At the r2SCAN meta-GGA level, OsSi (space group Pm-3m) (remark: not checked against measurements) shows an area-normalized bulk ballistic conductance G_bal/A along [1-21] at 300 K of 0.463 ×10¹⁵ S/m². At the r2SCAN meta-GGA level, a substrate-free layer, 0.68 nm thick, parallel to the (11-20) plane of ruthenium (Ru) (space group P63/mmc, hexagonal) (5-atomic-layer slab, ordered H adsorption on the top side at a coverage of 5 × 10¹⁴ atoms/cm²) (remark: magnetic here, unlike the bulk, perhaps spuriously; functionals differ widely on its moments) shows a largest atomic moment, m_max of 1.08 μB, a minimum local magnetic moment (negative if antiparallel to the largest) of -1.00 μB and a summed site magnetic moments Σm_i per 11-atom cell of 0.12 μB. According to PBE0-D3(BJ)/SMD//B3LYP-D4, the aqueous oxidation of the Si-Si bond of SiH(OSiH3)(SiH3)-SiH3 (a cluster model of silicon's native oxide) by H2O2 with F⁻ (stepwise oxidation by 1 molar preassociated etchant with 3 added explicit waters) (remark: this method missed its lab check; the change with temperature is unreliable) has a log₁₀(k_TST/s⁻¹) per bond (80 °C, [preassociated etchant] = 1 M) of 1.0. At the optB88-vdW//rev-vdW-DF2 level, Ni(CH3)Cl* + H* → NiCl* + CH4* on Ni(111) (remark: this method puts whole depositions too far uphill) shows a ΔEr (each adsorbed species calculated separately) of 0.16 eV. At the r2SCAN meta-GGA level, La_{Zr}–N_{O} in ordered Hf0.5Zr0.5O2 (space group Pc, monoclinic) (polar orthorhombic phase, Hf and Zr in alternate (001) planes, charge +2, at a 3-fold site of O, C1 symmetry, atom: the defect's N, with 2 O, 2 Hf and 1 La as neighbours) shows an on-site force constant along the stiffest axis (all other atoms fixed) of 33.5 eV/Å², a self-force constant along the middle principal axis with the rest of the lattice frozen of 16.7 eV/Å² and an on-site force constant along the softest direction (all other atoms fixed) of 15.4 eV/Å². According to r2SCAN meta-GGA, P substituting for Cu at the coincidence interface of Al-terminated θ-CuAl2(001) with Ti(0001) (one solute atom per 1.08 nm², matched at 3:15 surface cells, rotated by 15°, Ti strained by 0.1% and -3.6%) (remark: not checked against measurements; an idealized interface, with no sites tried inside the Ti; the partner has distorted; the host has moments that may be an artifact; the interface was relaxed in a higher electronic state; the conductor would break within itself first; the fracture surfaces are metastable) has a ΔE_seg (substitutional in bulk CuAl2 → Ti fracture surface, negative means binding) of -2.47 eV. According to DD-PBE0 on HSE06 geometries, Mg on Ga's site next to interstitial H in zinc-blende GaAs (space group F-43m) (charge -1, spin 1/2, about Cs symmetry, nucleus: As with 3 Ga at 2.41 to 2.42 Å, 1 H at 2.55 Å and 1 Mg at 2.55 Å, 2.55 Å from the atom with the most spin) (remark: this charge is never the stable one; not fully relaxed) has an arsenic-75 quadrupolar coupling constant CQ of -95.3 MHz and a Voronoi spin population of the atom of 0.016 electrons. According to PBEsol ΔSCF on r2SCAN+rVV10 geometries, a Cl atom (bonded to Al; one of 3 alike) of intact adsorbed AlCl3 on siloxane-bridged bare (0001) termination of α-quartz SiO2 (coverage 0.70 × 10¹⁴ cm⁻²) (remark: not checked against measurements) has a Cl 2p3/2 BE shift (reference: Cl attached to Al in AlCl3 vapor) of -1.93 eV. At the rev-vdW-DF2 level, adsorbed N(CH3)2 on RhAl(110) (mixed Al/Rh termination, Al precoverage 15.8 nm⁻²) (supercell area of 1.01 nm²) (remark: the surface itself rearranges) shows a change in work function due to adsorption of -0.65 eV and a highest-frequency harmonic mode of the adsorbate of 2997 cm-1. According to HSE06-D3(BJ)//r2SCAN+rVV10, the reaction Al(NH2)2* + F* → AlF(NH2)2(g) at the added Al atom (originally bonded to 5 F) on α-AlF3(01-12) with a single AlF3 ad-unit (1.92 nm² supercell) (remark: not checked against measurements) has an etch product desorption energy of 4.38 eV. According to r2SCAN-D4//ωB97X-D3(BJ), the gas-phase abstraction MoO2(acac)2 + OH → MoO2(CH3C(O)CHC(CH2)O)(acac) + H2O (acac: acetylacetonate) (remark: the same calculation in ωB97M-V missed its lab check on activation energies) has an enthalpy barrier at 298 K with respect to the free reactants on the doublet potential energy surface of -39.3 kJ mol⁻¹. At the r2SCAN molecular dynamics level, one impact of a neutral 25 eV H atom on rearranged form of amorphous Al2O3 with F (incident along the normal, aimed at a point 0.1 Å from the highest Al atom, on a line that passes 0.84 Å from F 1.3 Å above the top and 0.10 Å from Al at the top, slab at 0 K, depths below the host's highest atom, negative above it) (remark: one trajectory, not a mean; a learned potential made the glass) shows a ΔE_pot at 0.1 fs of -0.01 eV, a ΔE_pot at 1 fs of 0.01 eV, a ΔE_pot at 2 fs of 0.23 eV, a ΔE_pot at 2.9 fs of 1.08 eV, a ΔE_pot at 3.8 fs of 3.11 eV and a ΔE_pot at 4.9 fs of 12.16 eV.